C–H glass (84 at.% C and 16 at.% H, mass density 2.665 g cm⁻³) was studied in r2SCAN+rVV10 (remark: a learned potential made the glass), where its E equals 442.007 GPa, its mean coordination number equals 3.439, its average bond length equals 1.486 Å, its formation energy equals 0.484 eV/atom and its pressure equals 15.541 GPa.